DFT results

dimerized Si(100) (2×1) precovered with one H per dimer atom and loaded with an additional 0.8 HCl per nm², recoil ejection of SiH2 from the surface, surface-normal impulse toward the vacuum on all of SiH2, linked to the slab by 2 Si–Si bonds, its Si located 1.78 Å below the uppermost atom, 1.18 nm² cell at 0 K by r2SCAN molecular dynamics (remark: not checked against measurements) => est. post-escape outward K.E. of SiH2 (recoil energy 6.438 eV) 0.00 eV, est. post-escape outward K.E. of SiH2 (recoil energy 7.434 eV) 1.45 eV